DFT results

When C15H12N4O4 (space group P-1) is calculated with r²SCAN+rVV10, the CBM effective mass is 5.40 m_0.
We ran r²SCAN+rVV10 on C3H10CuO8 (space group P-1) and found that its stiffness coefficient c11 is 57.4 GPa, its stiffness coefficient c12 is 23.7 GPa, its stiffness coefficient c13 is 16.5 GPa, its stiffness coefficient c22 is 50.8 GPa, its stiffness coefficient c23 is 24.9 GPa and its stiffness coefficient c33 is 48.8 GPa.
We ran r²SCAN on La2NiCu3Si4 (space group P-4m2) and found that its atomic volume is 16.8 Å³/atom.
When Mn2CoGaC (space group P4/mmm) is calculated with r²SCAN, the ρ × λ (worst axis) is 14.8 ×10⁻¹⁶ Ω m² and the current spin polarization is 11 %.
When Sc4SiSe2 (space group Cmcm) is calculated with r²SCAN, the formation energy is -1.27 eV atom⁻¹.
We ran r²SCAN+U+rVV10 on Rb2NiMnBr6 (space group Fm-3m) and found that its net spin moment is 0.30 Bohr magnetons per atom.
When CuC2N3 (copper(I) dicyanamide) (space group Cmcm) is calculated with r²SCAN+rVV10, the atomic volume is 12.7 Å³/atom.
We ran r²SCAN on BaAu3GaAl (space group Cmcm) and found that its Ba 5d contribution to N(E_F) in states per eV per Ba atom is 0.54, its Au 5d contribution to N(E_F) in states per eV per Au atom is 0.068, its Ga 4s contribution to N(E_F) in states per eV per Ga atom is 0.071, its Ga 4p contribution to N(E_F) in states per eV per Ga atom is 0.66 and its Al 3p contribution to N(E_F) in states per eV per Al atom is 0.43.
We ran r²SCAN+rVV10 on LiBeInBr4 (space group P21/m) and found that its average atomic basin volume of lithium from Bader analysis is 4.2 Å³, its average atomic basin volume of beryllium from Bader analysis is 2.1 Å³, its average atomic basin volume of indium from Bader analysis is 30.6 Å³ and its average atomic basin volume of bromine from Bader analysis is 37.3 Å³.
We ran r²SCAN+U on Li2FeWO6 (space group P1) and found that its Fe–O nearest-neighbor distance is 1.80 Å, its W–O nearest-neighbor distance is 1.82 Å and its Li–O nearest-neighbor distance is 1.98 Å.
We ran r²SCAN+U on LaYMo2O8 (space group I-4) and found that its CBM effective mass is 7.00 m_0.
When LaMg2Co (space group Cmcm) is calculated with r²SCAN, the Fermi-level density of states is 0.50 per eV per atom.